Al₃Zn₉Mo₂ (space group P3̄m1, no. 164), neutral antisite Al on the Mo sublattice, 42-atom cell / DFT-r2SCAN / mean radial shift ⟨Δr⟩ of the defect's first neighbours (negative if inward): -0.001 angstrom / largest host-atom relaxation distance: 0.069 angstrom
Mg2YSnN (space group P4/mmm), neutral Sn vacancy, 30-atom cell / DFT-r2SCAN / mean radial shift ⟨Δr⟩ of the defect's first neighbours (negative if inward): 0.025 angstrom / largest host-atom relaxation distance: 0.051 angstrom
In₈P₄As₃Sb (space group P3m1, no. 156), neutral P-site vacancy (site 3 of 4), 48-atom cell / DFT-r2SCAN / mean radial shift ⟨Δr⟩ of the defect's first neighbours (negative if inward): -0.317 angstrom / largest host-atom relaxation distance: 0.618 angstrom
Al₄Ru₅Ta (space group P4/mmm, no. 123), neutral antisite Al on the Ta sublattice, 40-atom cell / DFT-r2SCAN / mean radial shift ⟨Δr⟩ of the defect's first neighbours (negative if inward): -0.011 angstrom / largest host-atom relaxation distance: 0.064 angstrom
GdH3 (space group P-3c1), neutral H vacancy (5-fold site), 24-atom cell / DFT-PBEsol / mean radial shift ⟨Δr⟩ of the defect's first neighbours (negative if inward): -0.066 angstrom / largest host-atom relaxation distance: 0.368 angstrom
Al₂SSe₂ (space group Imm2, no. 44), neutral S-site vacancy, 45-atom cell / DFT-HSE06 / mean radial shift ⟨Δr⟩ of the defect's first neighbours (negative if inward): -0.332 angstrom / largest host-atom relaxation distance: 0.445 angstrom
Ti2AgAl3 (space group P3m1), neutral Al-on-Ag antisite, 24-atom cell / DFT-r2SCAN / mean radial shift ⟨Δr⟩ of the defect's first neighbours (negative if inward): 0.003 angstrom / largest host-atom relaxation distance: 0.025 angstrom
CoCaC₂O₆ (space group R3̄, no. 148), neutral Co-site vacancy, 40-atom cell / DFT-r2SCAN / mean radial shift ⟨Δr⟩ of the defect's first neighbours (negative if inward): 0.196 angstrom / largest host-atom relaxation distance: 0.300 angstrom
HgCd₆S₃Te₄ (space group R3m, no. 160), neutral Cd-site vacancy (site 4 of 6), 42-atom cell / DFT-PBEsol / mean radial shift ⟨Δr⟩ of the defect's first neighbours (negative if inward): -0.081 angstrom / largest host-atom relaxation distance: 0.505 angstrom
Cs₂GeSe₄ (space group P1̄, no. 2), neutral Se-site vacancy (site 1 of 3), 28-atom cell / DFT-r2SCAN / mean radial shift ⟨Δr⟩ of the defect's first neighbours (negative if inward): -0.258 angstrom / largest host-atom relaxation distance: 0.315 angstrom
Sn₄ZrSe₁₀ (space group P3̄m1, no. 164), neutral Se-site vacancy (site 4 of 5), 45-atom cell / r²SCAN+D3(BJ) / mean radial shift ⟨Δr⟩ of the defect's first neighbours (negative if inward): 0.086 angstrom / largest host-atom relaxation distance: 0.536 angstrom
Rh₄MnLa₂Ge₃ (space group P4̄m2, no. 115), neutral La-site vacancy, 30-atom cell / DFT-r2SCAN (remark: not the ground state) / mean radial shift ⟨Δr⟩ of the defect's first neighbours (negative if inward): -0.032 angstrom / largest host-atom relaxation distance: 0.172 angstrom
SrGeN₂ (space group I4̄2d, no. 122), neutral Ge-site vacancy, 32-atom cell / DFT-r2SCAN / mean radial shift ⟨Δr⟩ of the defect's first neighbours (negative if inward): 0.182 angstrom / largest host-atom relaxation distance: 0.303 angstrom
AlMn₄Ge (space group Pmc2₁, no. 26), neutral antisite Mn on the Al sublattice, 24-atom cell / DFT-r2SCAN / mean radial shift ⟨Δr⟩ of the defect's first neighbours (negative if inward): -0.004 angstrom / largest host-atom relaxation distance: 0.110 angstrom
RuLi₃O₄ (space group P2/c, no. 13), neutral Li-site vacancy (site 2 of 3), 32-atom cell / DFT-HSE06 / mean radial shift ⟨Δr⟩ of the defect's first neighbours (negative if inward): 0.031 angstrom / largest host-atom relaxation distance: 0.186 angstrom
AuBa₂Sb (space group Fm3̄m, no. 225), neutral antisite Au on the Sb sublattice, 32-atom cell / DFT-r2SCAN / mean radial shift ⟨Δr⟩ of the defect's first neighbours (negative if inward): -0.022 angstrom / largest host-atom relaxation distance: 0.184 angstrom
Cu₂Pd₅Sb (space group C2/m, no. 12), neutral Pd-site vacancy (next to 8 Pd and 4 Sb), 32-atom cell / DFT-r2SCAN / mean radial shift ⟨Δr⟩ of the defect's first neighbours (negative if inward): -0.043 angstrom / largest host-atom relaxation distance: 0.073 angstrom
Cu₄Ag₃ (space group P1, no. 1), neutral Cu-site vacancy (next to 5 Ag and 7 Cu), 35-atom cell / DFT-r2SCAN / mean radial shift ⟨Δr⟩ of the defect's first neighbours (negative if inward): -0.022 angstrom / largest host-atom relaxation distance: 0.141 angstrom
K₂UO₄ (potassium monouranate) (space group I4/mmm, no. 139), neutral U-site vacancy, 35-atom cell / DFT-PBEsol / mean radial shift ⟨Δr⟩ of the defect's first neighbours (negative if inward): 0.290 angstrom / largest host-atom relaxation distance: 0.334 angstrom
Ca3Cu8Ga3 (space group P-1), neutral Cu-on-Ca antisite (15-fold site), 28-atom cell / DFT-PBEsol / mean radial shift ⟨Δr⟩ of the defect's first neighbours (negative if inward): -0.132 angstrom / largest host-atom relaxation distance: 0.908 angstrom
Zn₃Cd₂MgTe₆ (space group Pmm2, no. 25), neutral Te-site vacancy (site 6 of 6), 24-atom cell / DFT-r2SCAN / mean radial shift ⟨Δr⟩ of the defect's first neighbours (negative if inward): -0.335 angstrom / largest host-atom relaxation distance: 0.933 angstrom
InGa4BAs6 (space group P-4m2), neutral B-on-As antisite (next to 2 Ga and 2 In), 24-atom cell / DFT-r2SCAN / mean radial shift ⟨Δr⟩ of the defect's first neighbours (negative if inward): -0.310 angstrom / largest host-atom relaxation distance: 0.335 angstrom
Co₄La₂Ba₂O₁₁ (space group Pmmm, no. 47), neutral O-site vacancy (site 4 of 6), 38-atom cell / DFT-PBEsol / mean radial shift ⟨Δr⟩ of the defect's first neighbours (negative if inward): 0.004 angstrom / largest host-atom relaxation distance: 0.259 angstrom
PdRuV₆ (space group Pm3̄, no. 200), neutral antisite Ru on the vanadium sublattice, 32-atom cell / DFT-r2SCAN / mean radial shift ⟨Δr⟩ of the defect's first neighbours (negative if inward): 0.007 angstrom / largest host-atom relaxation distance: 0.049 angstrom
Zr3Ta5C8 (space group Cm), neutral Ta vacancy (site 4 of 5), 48-atom cell / DFT-r2SCAN / mean radial shift ⟨Δr⟩ of the defect's first neighbours (negative if inward): 0.091 angstrom / largest host-atom relaxation distance: 0.116 angstrom
BaFeCoP2 (space group I-4m2), neutral Fe vacancy, 25-atom cell / DFT-r2SCAN / mean radial shift ⟨Δr⟩ of the defect's first neighbours (negative if inward): -0.082 angstrom / largest host-atom relaxation distance: 0.114 angstrom
In5AlAs6 (space group P31m), neutral As vacancy (site 3 of 3), 36-atom cell / DFT-r2SCAN / mean radial shift ⟨Δr⟩ of the defect's first neighbours (negative if inward): -0.166 angstrom / largest host-atom relaxation distance: 0.543 angstrom
BiSn₂Pd₉ (space group P4/mmm, no. 123), neutral Sn-site vacancy, 24-atom cell / DFT-r2SCAN / mean radial shift ⟨Δr⟩ of the defect's first neighbours (negative if inward): -0.016 angstrom / largest host-atom relaxation distance: 0.097 angstrom
Cu₂Ni₉Cr (space group P4/mmm, no. 123), neutral antisite Ni on the Cr sublattice, 48-atom cell / DFT-r2SCAN / mean radial shift ⟨Δr⟩ of the defect's first neighbours (negative if inward): -0.014 angstrom / largest host-atom relaxation distance: 0.018 angstrom
Al₅W₂ (space group P4/mbm, no. 127), neutral W-site vacancy, 42-atom cell / DFT-r2SCAN / mean radial shift ⟨Δr⟩ of the defect's first neighbours (negative if inward): -0.011 angstrom / largest host-atom relaxation distance: 0.062 angstrom
CoRh₄Fe (space group Pmmm, no. 47), neutral antisite Co on the Fe sublattice, 48-atom cell / DFT-r2SCAN / mean radial shift ⟨Δr⟩ of the defect's first neighbours (negative if inward): -0.001 angstrom / largest host-atom relaxation distance: 0.012 angstrom
Ti2Nb3Ta2C7 (space group Cm), neutral C vacancy (site 3 of 7), 42-atom cell / DFT-r2SCAN / mean radial shift ⟨Δr⟩ of the defect's first neighbours (negative if inward): 0.108 angstrom / largest host-atom relaxation distance: 0.135 angstrom